Simulation summary

[transition-state theory on rev-vdW-DF2//r²SCAN+rVV10] (0001) surface of β-Si3N4 with 6.0 OH and 6.0 NH groups per square nanometre, bis(ethylbenzene)molybdenum adsorbed, 1.50 nm² surface unit cell (remark: not checked against measurements; the slab has a lower form): Arrhenius Ea for molecular desorption at 250 °C = 0.67 eV, log10 of the rate constant for non-dissociative desorption in s⁻¹ at 150 °C = 10.2, log10 of the rate constant for non-dissociative desorption in s⁻¹ at 250 °C = 11.7, log10 of the rate constant for non-dissociative desorption in s⁻¹ at 350 °C = 12.7
[transition-state theory on r²SCAN+rVV10] Ru (0001), bare, reaction Ru(tmm)(CO)3 → Ru(tmm)(CO)2* + CO* (Ru(tmm)(CO)3 = tricarbonyl(trimethylenemethane)ruthenium) at a full inhibitor layer of butyltrihydroxysilane (bound by Si(nBu)(OH)3 → SiC4H11O3* + ½ H2; 5.1 per nm²), less one molecule per cell,, 1.57 nm² periodic slab, gas held at 10 Pa (remark: not checked against measurements; from a constrained structure, not a true saddle; the reference layer relaxed to a lower form; the top may be a constrained point on the way into the layer; with estimated vibrations): log10(A / s⁻¹) for the reaction from the adsorbed state at 250 °C = 12.1, lg(k/s⁻¹) for the reaction starting from the adsorbed state, 250 °C = 4.3
[transition-state theory on rev-vdW-DF2//r²SCAN+rVV10] clean TiN (100) facet, Mo(CO)6 adsorbed on a full inhibitor layer of butylphosphonic acid (bound by BuPO3H2 → PC4H10O3* + ½ H2; 5.6 per nm²), less one molecule per cell,, 1.78 nm² surface unit cell (remark: not checked against measurements; its electronic state is in doubt; with estimated vibrations): log10 of the rate constant for non-dissociative desorption in s⁻¹ at 150 °C = 12.3
[transition-state theory on HSE06-D3(BJ)//r²SCAN+rVV10] a-Al2O3 (7.2 OH/nm²), reaction WF6 → WF5* + F* at a full inhibitor layer of bis(dimethylamino)dimethylsilane (bound by SiMe2(NMe2)2 + H* → SiC4H12N* + C2H7N; 1.8 per nm²), 1.11 nm² periodic slab, gas held at 10 Pa (remark: not checked against measurements; a product has no bond to the surface, and might desorb; a surface atom is drawn up, over an unknown barrier; from a constrained structure, not a true saddle; one patch of a glass that a learned potential made; other bonds change too; the slab has a lower form; the top may be a constrained point on the way into the layer; with estimated vibrations): base-10 logarithm of the reverse rate coefficient in s⁻¹ at 400 °C = -3.8
[r²SCAN+rVV10] Cu (111), bare, reaction HfCl4 → HfCl3* + Cl* at a full inhibitor layer of benzoic acid (bound by PhCOOH → C7H5O2* + ½ H2; 5.4 per nm²), 1.48 nm² surface unit cell (remark: not checked against measurements; includes a rearrangement of the surface; the inhibitors move aside, over an unknown barrier): reaction energy from the separated reactants to the adsorbed products = -0.50 eV
[HSE06-D3(BJ)//r²SCAN+rVV10] amorphous WO3 with 4.1 OH per nm² (a model of tungsten's native oxide), reaction O-H* + MoCl5 → O-MoCl4* + HCl at a full inhibitor layer of acetic acid (bound by AcOH + OH* → C2H3O2* + H2O; 3.4 per nm²), less one molecule per cell,, 1.46 nm² cell (remark: not checked against measurements; an unconfirmed saddle; its electronic state is in doubt; may be too low, as electrons probably enter the slab's coarsely sampled conduction band; one patch of a glass that a learned potential made): transition-state energy referenced to the reactants at infinite separation = 0.38 eV, activation energy Ea referenced to the adsorbed state = 1.59 eV, change in transition-state energy on inhibition, inhibited minus uninhibited, most favourable site on each surface = 0.63 eV
[r²SCAN+rVV10] bare amorphous HfO2, bis(ethylcyclopentadienyl)ruthenium adsorbed on a full inhibitor layer of (dimethylamino)trimethylsilane (bound by SiMe3(NMe2) → SiC3H9* + C2H6N*; 0.8 per nm²), 1.19 nm² cell (remark: not checked against measurements; one patch of a glass that a learned potential made): E_ads of the molecule (negative = bound) = -1.13 eV
[HSE06-D3(BJ)//r²SCAN+rVV10] amorphous SiO2 with 4.1 OH per nm², reaction O-[C6H15Si]* + Ru(EtCp)2 → O-Ru(EtCp)* + [C6H15Si]EtCp (Ru(EtCp)2 = bis(ethylcyclopentadienyl)ruthenium) at a full inhibitor layer of (tert-butyl)(dimethylamino)dimethylsilane (bound by SiMe2(tBu)(NMe2) + H* → SiC6H15* + C2H7N; 2.1 per nm²), less one molecule per cell,, 1.45 nm² cell (remark: not checked against measurements; from a constrained structure, not a true saddle; one patch of a glass that a learned potential made; the slab has a lower form): transition-state energy referenced to the reactants at infinite separation = 4.38 eV, activation energy Ea referenced to the adsorbed state = 5.36 eV
[r²SCAN+rVV10] bare W(110), Mo(CO)6 adsorbed on a full inhibitor layer of 1-octanethiol (bound by OctSH → C8H17S* + ½ H2; 6.1 per nm²), 1.48 nm² cell: shortest oxygen–hydrogen distance, from the molecule to an inhibitor = 2.67 Å, precursor Mo height relative to the top of the undisturbed layer (highest heavy atom) = 4.3 Å, Q_Bader(adsorbate) = -0.03 e
[rev-vdW-DF2//r²SCAN+rVV10] wurtzite CoO(0001) with 5.7 bridging OH per nm² (a model of cobalt's native oxide), carrying the product of Ru(dmbd)(CO)3 → Ru(dmbd)(CO)2* + CO, reaction Ru(dmbd)(CO)2* + H2 → Ru(dmbd)(CO)2(H2) (which leaves the surface), 1.40 nm² surface unit cell (remark: not checked against measurements; its electronic state is in doubt; other bonds change too; this method nearly closes the oxide's gap): ΔE_rxn (separated reactants → separated products) = 1.29 eV, byproduct desorption energy, E_des = 0.97 eV